DFT results

## gaseous Ta(CH3CH2O)Br4
ωB97X-D3(BJ) results
magnitude of the dipole moment: 4.48 D

## gaseous OsF6, from the crystal with space group Pnma, 4 formula units per primitive cell
rev-vdW-DF2 results
remark: a free molecule's electronic state is unsure
dipole moment magnitude: 0.00 D
lowest harmonic vibrational wavenumber: 166 cm-1
average osmium–fluorine bond length: 1.868 Å

## gaseous Ga(C13H25N2)(C4H9)2 (C13H25N2 has SMILES CC(=CC(C)=NC(C)(C)C)[N-]C(C)(C)C, C4H9 has SMILES [CH2-]C(C)C), from the crystal with space group P21/c, 4 formula units per primitive cell, hypothetical packing copied from the Al analogue
rev-vdW-DF2 results
dipole moment magnitude: 1.92 D
average gallium–nitrogen bond length: 2.029 Å
average gallium–carbon bond length: 2.015 Å

## gaseous CoCp(CO)(py), name: carbonyl(cyclopentadienyl)(pyridine)cobalt
ωB97M-V without VV10//ωB97X-D3(BJ) results
remark: a ground state's spin is unsure
permanent electric dipole moment: 6.45 D

## gaseous Ti(C12H28N2Si2)2 (C12H28N2Si2 has SMILES C[Si](C)(C)[N-]C1CCCCC1[N-][Si](C)(C)C), from the crystal with space group P31, 3 formula units per primitive cell, hypothetical packing copied from the Zr analogue
rev-vdW-DF2 results
dipole moment magnitude: 0.00 D
average titanium–nitrogen bond length: 1.930 Å

## gaseous W((CH3)3CN)2(N(CH3)2)Cl
ωB97X-D3(BJ) results
magnitude of the dipole moment: 3.60 D

## gaseous AlC8H20NO, the monomer of Al2(C6H14NO)2(Me)4 (C6H14NO has SMILES CC(C)N([O-])C(C)C), from the crystal with space group P-1, 1 formula unit per primitive cell
rev-vdW-DF2 results
dipole moment magnitude: 2.81 D
lowest harmonic vibrational wavenumber: 40 cm-1

## gaseous MoH(NHSi(NH2)3)(CO)5
ωB97X-D3(BJ) results
magnitude of the dipole moment: 1.09 D

## gaseous Mo((CH3)3CN)2(N(CH3)2)(CH3O)
ωB97X-D3(BJ) results
magnitude of the dipole moment: 1.95 D

## gaseous W(GeH2F)F5
ωB97X-D3(BJ) results
magnitude of the dipole moment: 1.55 D

## gaseous Nb(N(CH3)2)(CH3O)4
ωB97X-D3(BJ) results
magnitude of the dipole moment: 0.09 D

## gaseous In(NH2NH)
ωB97X-D3(BJ) results
magnitude of the dipole moment: 1.26 D

## gaseous Pt(PH2)Cl(CO)2
ωB97X-D3(BJ) results
magnitude of the dipole moment: 4.31 D

## gaseous LaH(tBu)2, name: bis(tert-butyl)hydridolanthanum
ωB97M-V without VV10//ωB97X-D3(BJ) results
permanent electric dipole moment: 3.14 D

## gaseous Mn(CH3S)Cp
ωB97X-D3(BJ) results
magnitude of the dipole moment: 2.47 D

## gaseous Zn2(C9H20N3)2(hmds)2 (C9H20N3 has SMILES CCN(CC)C(=[N-])N(CC)CC), from the crystal with space group P-1, 2 formula units per primitive cell
rev-vdW-DF2 results
dipole moment magnitude: 1.72 D
average zinc–nitrogen bond length: 1.948 Å

## gaseous WO(Si(CH3)3(O))Cl3
ωB97X-D3(BJ) results
magnitude of the dipole moment: 4.68 D

## gaseous MoCl5, the monomer of Mo2Cl10, from the crystal with space group P21/c, 4 formula units per primitive cell
rev-vdW-DF2 results
dipole moment magnitude: 0.58 D
lowest harmonic vibrational wavenumber: 50 cm-1

## gaseous Hg(S2CNMe2)2, from the crystal with space group C2/c, 2 formula units per primitive cell
rev-vdW-DF2 results
dipole moment magnitude: 0.06 D
lowest harmonic vibrational wavenumber: 7 cm-1
average mercury–sulfur bond length: 2.598 Å

## gaseous Sn(N(CH3)2)3I
ωB97X-D3(BJ) results
magnitude of the dipole moment: 1.35 D

## gaseous Ru(CH3O)(CH3)(CO)2
ωB97X-D3(BJ) results
magnitude of the dipole moment: 1.27 D